First-principles data

crystal & symmetry & case & functional & remark & result \\
\hline
YSI & - & $\mathrm{Br_{S}}$ in a sheet, 1 in 12 & SCAN+rVV10 & doubtful & work function 3.81 eV \\
CaYPd$_{6}$ & #187 & $\mathrm{H_{i}}^{0}$, 24-atom cell, from the pure elements & LDA & doubtful: it includes the strain energy of another functional's geometry & formation energy -1.08 eV \\
Co$_{3}$Cu$_{4}$Al & #156 & - & LDA & - & density of states within about 0.4 eV of the Fermi level 0.739 states/eV per atom; spin polarisation near the Fermi level -46.77 %; largest spin moment on one atom 1.562 μB \\
Ga5Al2As6Sb & R3m & neutral Ga vacancy (site 4 of 5), 42-atom cell, from the pure elements & r2SCAN+D3(BJ) & doubtful: it includes the strain energy of another functional's geometry & formation energy 3.65 eV \\
Hf$_{2}$Ti$_{3}$N$_{4}$ & #164 & $\mathrm{P_{N}}$ (site 2 of 2), 1 in 16 & PBEsol & - & density of states within about 0.4 eV of the Fermi level 0.483 states/eV per atom \\
Ba5Mg4Ga & P4/mmm & (110) surface, 8.8 Å film & LDA & - & work function 2.79 eV \\
CaPdGa11 & P-1 & neutral Ga vacancy (7-fold site), 26-atom cell & r2SCAN & - & mean outward shift of the defect site's first shell of neighbours -0.437 Å; largest shift of a host atom 1.361 Å \\
SiSn & P4322 & (001) surface, 7.4 Å film, hydrogen-capped & PBEsol & - & ionization potential 5.27 eV \\
ScInAlN$_{3}$ & #156 & $\mathrm{Zn_{In}}$ (site 1 of 2), 1 in 6 & SevenNet-l3i5 (machine-learned potential) & - & substitution energy 0.63 eV \\
BaPdCuGa & #160 & - & WC & - & density of states within about 0.2 eV of the Fermi level 0.624 states/eV per atom; mean Fermi velocity 5.024 10⁵ m/s \\
Zn$_{2}$GeTe$_{4}$ & #121 & (1 0 1) slab, 5.3 Å film & HSE06 & - & computed band gap 2.10 eV \\
fluorite-type cobalt disilicide & - & $\mathrm{Mo_{Co}}$, 1 in 8 & PET-OMat-S (machine-learned potential) & - & substitution energy 1.67 eV \\
In$_{5}$P$_{4}$Sb & #44 & (0 1 0) slab, 10.6 Å film & r2SCAN & - & ionization potential 4.82 eV \\
MgHg$_{2}$ZnS$_{4}$ & #160 & (11$\bar{2}$0) slab, 8.0 Å film & AM05 & - & ionization potential 5.90 eV \\
PtAgO2 & P2/m & (001) surface, 14.0 Å film & r2SCAN & - & surface energy 0.70 J/m2 \\
Hf$_{4}$RuRh$_{3}$ & #139 & - & PBEsol & - & bulk modulus 197 GPa \\
SnGe$_{2}$Se$_{2}$Te & #36 & (1 1 0) slab, 11.4 Å film & r2SCAN & - & electron affinity 3.64 eV \\
Sn$_{2}$HfZrS$_{6}$ & #26 & - & PBEsol & - & electron effective mass 0.66 m_e \\
antiperovskite Sc$_{3}$InN & #221 & $\mathrm{W_{In}}$, 1 in 8 & HSE06 & - & density of states within about 0.4 eV of the Fermi level 0.294 states/eV per atom \\
ZnSrBaP2 & Cmc21, No. 36 & - & PET-MAD-S 1.6 (machine-learned potential) & - & volume 26.7 Å³/atom \\
MnCoNi$_{2}$ & #123 & $\mathrm{Fe_{Co}}$, 25% Fe & r2SCAN & - & density of states within about 0.4 eV of the Fermi level 0.586 states/eV per atom; spin polarisation near the Fermi level -44.29 %; net spin moment of the cell 27.64 μB; largest spin moment on one atom 3.519 μB \\
Sc$_{3}$Ru$_{2}$Ga & #123 & - & LDA & - & density of states within about 0.4 eV of the Fermi level 0.512 states/eV per atom \\
CdHg$_{2}$SeTe$_{2}$ & #36 & (1 0 0) slab, 13.5 Å film & HISS+SOC & - & computed smallest direct gap 1.415 eV \\
Mg$_{3}$Y$_{2}$Cu & #194 & - & HSE06 & - & density of states within about 0.4 eV of the Fermi level 0.788 states/eV per atom \\
Cu$_{2}$InGaSe$_{2}$Te$_{2}$ & #5 & $\mathrm{As_{Te}}$, 25% As & PBEsol & - & computed gap between filled and empty levels 0.000 eV \\
Ir$_{2}$Pt & #164 & (0001) slab, 20.0 Å film & HSE06 & - & work function 5.72 eV \\
Sc$_{2}$W$_{2}$C$_{3}$ & #12 & (0 0 1) slab, 10.3 Å film & r2SCAN+SOC & - & work function 4.37 eV \\
MgCdSe$_{2}$ & #8 & - & PBEsol & - & computed band gap 1.42 eV \\
CdZn$_{5}$S$_{3}$Se$_{3}$ & #8 & $\mathrm{Al_{Zn}}$ (site 3 of 5), 1 in 15 & r2SCAN & - & computed widest gap near the Fermi level 2.017 eV; computed gap between filled and empty levels 0.000 eV \\
Nb2WSiGe5 & C2 & - & r2SCAN & - & formation energy -0.19 eV/atom \\
HfCo$_{2}$ & #227 & - & optB88-vdW & - & density of states within about 0.4 eV of the Fermi level 1.288 states/eV per atom \\
Ba$_{2}$SrMg & #123 & - & PBEsol & - & elastic constant C13 10.86 GPa; elastic constant C33 14.92 GPa; elastic constant C44 13.06 GPa; Poisson's ratio (Hill average) 0.239; longitudinal speed of sound in a polycrystal 2.662 km/s; transverse speed of sound in a polycrystal 1.558 km/s \\